Formula; Case; Theory; Remark; Result
dissociation step *HCOOH → *HCO + *OH on Br/Mo(110) with 5.3 Br atoms per nm² already on the surface; 1.12 nm² cell; optB88-vdW//rev-vdW-DF2; "the same calculation in rev-vdW-DF2 missed its lab check on clean surfaces' barriers; the layer rearranges into a higher form than its reference, and a lower one may exist; any barrier to entering the layer is left out"; E_TS − E(gas-phase reactant) -0.78 eV
RhCl(CO)2* → Rh(CO)2* + Cl* on Rh(111) precovered with 23.8 B/nm²; 1.01 nm² cell; rev-vdW-DF2; "this method missed its lab check on clean surfaces' barriers; the layer has a lower arrangement that the search missed; the barrier may be too high, as the path starts above the reactants' lowest state; the saddle has no imaginary mode on a rigid slab; the surface itself rearranges; the layer rearranges into a lower form than its reference"; "E_TS − E(gas-phase reactant) -3.68 eV; difference in gas-referenced transition-state energy between the covered and clean surfaces (covered − clean) -0.34 eV"
the reaction HCOOH* → CHOH* + O* on Ru(0001) precovered with 1.3 PhEt per nm²; 1.59 nm² cell, PhEt: ethylbenzene; r2SCAN+rVV10//rev-vdW-DF2; "the same calculation in rev-vdW-DF2 missed its lab check on clean surfaces' barriers; any barrier to entering the layer is left out"; E_TS − E(gas-phase reactant) -0.47 eV
dissociation of adsorbed SiCl2(CH3)2 into adsorbed SiCl(CH3)2 and Cl on Ir(111); -; RPBE//rev-vdW-DF2; -; E_TS − E(gas-phase reactant) 1.31 eV
SiO(a) → O(a) + Si(a) dissociation step on the Si-terminated (112) facet of tetragonal MoSi2; -; r2SCAN+rVV10//rev-vdW-DF2; the same calculation in rev-vdW-DF2 missed its lab check; E_TS − E(gas-phase reactant) -1.82 eV
surface reaction SiF3I_ads → SiF3_ads + I_ads on NiSi(111), Ni/Si termination; -; RPBE//rev-vdW-DF2; -; E_TS − E(gas-phase reactant) 0.65 eV
SiCl3OCH(CH2N(CH3)2)(CH3)* → dmap* + SiCl3* on Si-terminated NiSi2(111); dmap: 1-dimethylamino-2-propoxide; RPBE//rev-vdW-DF2; "a lower path, on which other bonds change too, may exist; only an estimate, as no saddle converged"; E_TS − E(gas-phase reactant) 2.32 eV
reaction Cu(dmap)2* → Cu(dmap)* + dmap* on Al-terminated θ-CuAl2(001) precovered with 15.9 Al per nm²; 1.83 nm² cell, dmap: 1-dimethylamino-2-propoxide; rev-vdW-DF2; "this method missed its lab check on clean surfaces' barriers; the surface itself rearranges"; "E_TS − E(gas-phase reactant) -4.28 eV; difference in gas-referenced transition-state energy between the covered and clean surfaces (covered − clean) 0.25 eV"
elementary step AlH2(CH3)* → AlH2* + CH3* on IrAl(110) with mixed Al/Ir termination; -; RPBE//rev-vdW-DF2; the barrier may be far too high, as the path may not begin at the reactant's lowest pose; E_TS − E(gas-phase reactant) -1.63 eV
elementary step SiI3OC(CH3)(CHC(CH3)(O))* → SiI2OC(CH3)(CHC(CH3)(O))* + I* over the Si-terminated CoSi2(111) slab; -; rev-vdW-DF2; this method missed its lab check; E_TS − E(gas-phase reactant) -1.01 eV
SiH3N(CH3)2* → N(CH3)2* + SiH3* on Si-terminated IrSi(011) (b < a < c); -; r2SCAN+rVV10//rev-vdW-DF2; "the same calculation in rev-vdW-DF2 missed its lab check; it probably has a faster way to split; only an estimate, as no saddle converged"; E_TS − E(gas-phase reactant) -1.55 eV
F transfer to the surface (SiF2* → SiF* + F*) on the Si-terminated C54-TiSi2(111) slab with a preadsorbed Si adlayer of 17.6 atoms nm⁻²; 1.36 nm² cell; optB88-vdW//rev-vdW-DF2; "the same calculation in rev-vdW-DF2 missed its lab check on clean surfaces' barriers; the layer has a lower arrangement that the search missed; the barrier may be far too high, as the path may not begin at the reactant's lowest pose; the surface itself rearranges; the layer rearranges into a lower form than its reference; the search may have missed a lower arrangement of the layer"; "E_TS − E(gas-phase reactant) -1.24 eV; difference in gas-referenced transition-state energy between the covered and clean surfaces (covered − clean) -0.55 eV"
the reaction AlF2I* → AlFI* + F* on Al/Ni-terminated NiAl(110); -; rev-vdW-DF2; "this method missed its lab check; the top lies below the separated reactants or products"; E_TS − E(gas-phase reactant) -1.31 eV
reaction Rh(acac)3* → Rh(acac)2* + acac* on Al/Rh-terminated RhAl(110); acac: acetylacetonate; RPBE//rev-vdW-DF2; DFT didn't follow the whole path; E_TS − E(gas-phase reactant) 2.53 eV